polar orthorhombic (Pca21) Hf0.5Zr0.5O2 with Sc on 6.25% of the cation sites and P on 6.25% of the cation sites, stress-free, one quasi-random Hf14Zr14Sc2P2O64 cell, uniform polarization reversal through the tetragonal structure by r²SCAN+rVV10 (remark: not checked against measurements; the tetragonal structure is distorted; the reversed state isn't stable) -> barrier to reach the tetragonal phase 47.0 meV per formula unit
polar o-Hf₀.₅Zr₀.₅O₂ co-doped on the cation sublattice with Ga (9.38%) and V (9.38%), stress-free, one quasi-random Hf13Zr13Ga3V3O64 cell, uniform polarization reversal through the tetragonal structure by HSE06 on r²SCAN+rVV10 geometries (remark: not checked against measurements; the tetragonal structure is distorted; the reversed state isn't stable) -> barrier to reach the tetragonal phase 5.0 meV per formula unit
polar orthorhombic (Pca21) ZrO₂ with Gd on 12.5% of the cation sites and compensating vacancies on 3.12% of the O sites, (001) film at +2% biaxial strain, one quasi-random Zr28Gd4O62 cell, uniform polarization reversal through the tetragonal structure by r²SCAN+rVV10 (remark: not checked against measurements; a more distorted form of the stress-free polar phase is lower; the tetragonal structure is distorted; the reversed state isn't stable) -> barrier to reach the tetragonal phase 9.0 meV per formula unit